Simulation summary

formula  space group  case  theory  remark  result
Ca2Ru2Al  Cmce  (010) surface  RPBE  -  activation barrier Ea for dissociating gaseous N₂ on the surface, calculated with the RPBE functional 0.31 eV; RPBE activation energy for N₂* dissociation 0.67 eV; ETS for N₂ dissociation in RPBE 0.31 eV; RPBE E_ads(N₂, molecular) -0.36 eV; RPBE energy of N₂ fragments coadsorbed on neighboring sites -0.61 eV
CaCuAl2  Cmcm  (010) surface  RPBE  on (010), nearest to Al  activation barrier Ea for dissociating gaseous N₂ on the surface, calculated with the RPBE functional 0.81 eV; RPBE activation energy for N₂* dissociation 1.00 eV; ETS for N₂ dissociation in RPBE 0.81 eV; RPBE energy of N₂ fragments coadsorbed on neighboring sites 0.09 eV
W₂MoReC₄ (001)  Pmm2  -  RPBE  on the WRe side of (001), nearest to Re and W  activation barrier Ea for dissociating gaseous N₂ on the surface, calculated with the RPBE functional 0.45 eV; RPBE activation energy for N₂* dissociation 0.95 eV; ETS for N₂ dissociation in RPBE 0.45 eV; RPBE energy of N₂ fragments coadsorbed on neighboring sites -0.28 eV
PrFe₂P₂ (001)  I4/mmm  -  RPBE  on the Pr side of (001), nearest to P and Pr  activation barrier Ea for dissociating gaseous N₂ on the surface, calculated with the RPBE functional 1.32 eV; RPBE activation energy for N₂* dissociation 1.49 eV; ETS for N₂ dissociation in RPBE 1.32 eV
TiNiSi-type LaPdSn (101)  -  -  RPBE  on (101), nearest to Sn  activation barrier Ea for dissociating gaseous N₂ on the surface, calculated with the RPBE functional 1.59 eV; RPBE activation energy for N₂* dissociation 1.78 eV; ETS for N₂ dissociation in RPBE 1.59 eV; RPBE energy of N₂ fragments coadsorbed on neighboring sites 0.90 eV
Ru₅Ir₃B₄ (0001)  P6̄m2  -  RPBE  on the first side of (0001), nearest to Ir  activation barrier Ea for dissociating gaseous N₂ on the surface, calculated with the RPBE functional 2.31 eV; RPBE activation energy for N₂* dissociation 2.65 eV; ETS for N₂ dissociation in RPBE 2.31 eV; RPBE energy of N₂ fragments coadsorbed on neighboring sites 0.43 eV
LaNi₃ (0001)  R3̄m  -  RPBE  -  activation barrier Ea for dissociating gaseous N₂ on the surface, calculated with the RPBE functional 0.29 eV; RPBE activation energy for N₂* dissociation 0.75 eV; ETS for N₂ dissociation in RPBE 0.29 eV; RPBE E_ads(N₂, molecular) -0.46 eV; RPBE energy of N₂ fragments coadsorbed on neighboring sites -0.38 eV